Computed values

Calculations on an O atom (bonded to 4 Ga at 1.85 to 2.17 Å; 5.0 Å from the defect's centre; 3.4 Å into the β-Ga2O3 from the interface) at an O vacancy (charge 0; 3.1 Å into the β-Ga2O3 from the interface) in a stack of amorphous Al2O3 film on a β-Ga2O3(-201) substrate with r²SCAN ΔSCF on HSE06 geometries (remark: atoms' shifts narrowly missed their lab check; one small model of the interface; the glass has partly ordered) yield a ΔBE (O 1s, same atom, with defect minus without) of 0.02 eV. With HSE06 ΔSCF on r²SCAN+rVV10 geometries, we obtain for a C atom (in C4H12NSi; bonded to 3 H and N; one of 2 alike) of reacted SiMe3(NMe2) (split into C4H12NSi (on C and Si) and CH3 (on Si)) on bare 4H-SiC(11-20) (coverage 0.93 per nm²) (remark: its lab check passed, but had no case like this; other products may be lower) a C 1s binding energy (referenced to the vacuum level of the adsorbate-free surface, calibrated to one measured line) of 291.19 eV and a C 1s CLS relative to the substrate component of 3.30 eV. With binary-encounter-Bethe (BEB) theory on G0W0 levels//ωB97X-D3(BJ), we obtain for gaseous NiPr2 (name: diisopropylaminyl radical) (remark: this method missed its lab check) a maximum total electron-impact ionization cross section of 19.7 Å². Calculations on a Ga atom (bonded to 4 O; 2.98 Å from the defect) at interstitial H (charge -1; as H on metal; nearest metals Zn at 1.6 Å, Ga at 1.7 Å, Ga at 3.0 Å, Ga at 3.1 Å and Ga at 3.6 Å) in non-crystalline Ga-Zn oxide of metal composition Ga:Zn = 5:1 with r²SCAN (remark: not checked against measurements; a learned potential made the glass; usually not the lowest form at this charge; without the cell's charged background, about 0.2 eV higher per unit of positive charge; with the core hole its sign may differ) yield an initial-state contribution to the Ga 1s binding energy shift from the average over Ga atoms in the defect-free film of 0.25 eV and an initial-state gallium 1s core-electron binding energy minus that of the same atom without the defect of -0.15 eV. Calculations on an O atom (bonded to 3 In and 1 Ga; 2.77 Å from the defect) at an O vacancy holding one H (charge +1; as H on metal; the missing O was bonded to 2 Ga; nearest metals Ga at 1.8 Å, Ga at 2.0 Å, Ga at 2.7 Å, In at 3.3 Å and In at 3.6 Å) in amorphous In-Ga oxide (In:Ga = 1:2) with HSE06 on r²SCAN geometries (remark: such values missed their lab check; a learned potential made the glass) yield a ¹⁷O quadrupolar coupling constant C_Q of 3.51 MHz. With PBEsol on r²SCAN geometries, we obtain for Fe diffusion via vacancies in hexagonal molybdenum phosphide (P-6m2) (Mo-site substitutional–vacancy pair, vacancy also on the Mo site) (remark: not checked against measurements) an impurity–vacancy binding energy (positive if attractive) of 0.05 eV. Calculations on Al adatom (on S face) on free-standing Janus 2H-WSSe monolayer with HSE06 (remark: depends on the cell's size; not checked against measurements) yield a binding energy of the free neutral atom to the sheet (positive if bound) of 1.08 eV. Calculations on a surface Si atom (bonded to 3 Si, and to N of the adsorbate; 0.3 Å below the adsorbate-free surface's top heavy atom; one of 2 alike) beside intact adsorbed Ta(NtBu)(NEt2)3 on clean (100) surface of silicon with p(2×2) ordering of buckled dimers (surface concentration Γ = 0.42 nm⁻²) with r²SCAN on r²SCAN+rVV10 geometries (remark: at best metastable, as a reacted form is lower) yield a Si Bader charge (ground state) of 0.41 e, an atoms-in-molecules (AIM) charge on Si with the core vacancy present and its charge counted of -0.51 e and a highest minus lowest initial-state Si 2p3/2 core-level shift (CLS) among like atoms of 0.06 eV. Calculations on a Ga atom (bonded to 4 O at 1.82 to 1.88 Å) (the 3rd highest in coupling of 3 such) in non-crystalline Ga-Zn oxide of metal composition Ga:Zn = 1:1 (defect-free quenched configuration #4) with HSE06 on r²SCAN geometries (remark: such values missed their lab check; a learned potential made the glass; the sign means little, as η is near 1) yield a ⁷¹Ga quadrupolar coupling constant C_Q of 10.0 MHz. With PBEsol (partly with r²SCAN force constants) + T-matrix and Boltzmann transport, we obtain for a Re_Ga center in gallium nitride (defect conc. 1E20/cm3, q = +2, 2 unpaired e⁻, directional avg., excl. free-carrier scattering) (remark: the same calculation in r2SCAN missed its lab check on dopants that give free carriers; the defect's scattering is probably a little low; leaves out scattering by the defect's spin or reorientation; from a small supercell, whose images affect the defect strongly) a relative decrease in lattice thermal conductivity κ_L at 300 K of 63 % and an excess thermal resistivity at 300 K of 7.6 m K/kW. Calculations on the reaction N2H4* → 2 NH2* on Ru(0001) precovered with 2.0 tmm per nm² (1.02 nm² cell, tmm: trimethylenemethane) with harmonic transition-state theory on optB88-vdW//rev-vdW-DF2 (remark: the same calculation in rev-vdW-DF2 missed its lab check on clean surfaces' barriers; any barrier to entering the layer is left out) yield a decadic logarithm of the reactive sticking coefficient at 300 °C in the absence of blocking by the layer of 0.0. Calculations on a metal with a share of the trapped electrons at interstitial H (charge -1; with two electrons trapped on metals) in non-crystalline In-Zn oxide of metal composition In:Zn = 1:5 with HSE06 ΔSCF on r²SCAN geometries (remark: not checked against measurements; a learned potential made the glass; most sites may ionize in a larger cell; some sites include a lasting rearrangement of the glass; most sites are probably less stable than at charge +1) yield a 1σ spread of the Zn 2p core-level binding-energy shift over 30 sites where that atom is Zn of 0.31 eV. Calculations on a Mo_i center in argutite (germanium dioxide) (in the lowest-energy configuration along its migration path) with HSE06 (remark: a rival form or path lies close; the supercell may bias an open shell's anisotropy; not checked against measurements) yield an algebraically smallest eigenvalue of P_ij, the elastic dipole tensor, in the +2 charge state with E_F at the valence-band edge (positive if the crystal expands) of 42.5 eV, an intermediate principal value of the force dipole tensor (elastic dipole, positive for dilation of the crystal) in the +2 charge state, E_F at the valence band top of 48.3 eV and a most positive principal value of the elastic dipole tensor for charge state +2, Fermi level pinned at the VBM (positive for an expansive defect) of 53.6 eV. With r²SCAN, we obtain for an O atom (bonded to 3 In and 1 Zn at 2.04 to 2.28 Å) in non-crystalline In-Zn oxide of metal composition In:Zn = 5:1 (defect-free quenched configuration #7) (remark: such values missed their lab check; a learned potential made the glass; the sign means little, as η is near 1) a ¹⁷O quadrupolar coupling constant C_Q of -3.36 MHz and an asymmetry parameter of the nuclear quadrupole interaction of 0.91. With harmonic transition-state theory on r²SCAN+rVV10//rev-vdW-DF2, we obtain for the dissociation of adsorbed CH2C into adsorbed CHC and H on Rh(100) (remark: the same calculation in rev-vdW-DF2 missed its lab check on barriers) a log10(k_f/s⁻¹) at 200 °C of 9.7, a log10(k_f/s⁻¹) at 300 °C of 10.3, a log10(k_f/s⁻¹) at 400 °C of 10.7 and a log10 of the reverse rate constant in s⁻¹ at 300 °C, per site at unit coverages of 6.8. Calculations on an N atom (bonded to H and 2 Si, and to Si of the surface) of intact adsorbed SiMe3(NHSiMe3) on bare (0001) β-Si3N4 (surface concentration Γ = 0.67 nm⁻²) with PBEsol ΔSCF on r²SCAN+rVV10 geometries (remark: its lab check passed, but had no case like this; the surface is metastable, as it has a lower form; at best metastable, as a reacted form is lower) yield a N 1s binding energy (referenced to the vacuum level of the adsorbate-free surface, calibrated to one measured line) of 405.19 eV and a N 1s CLS relative to the substrate component of 2.38 eV.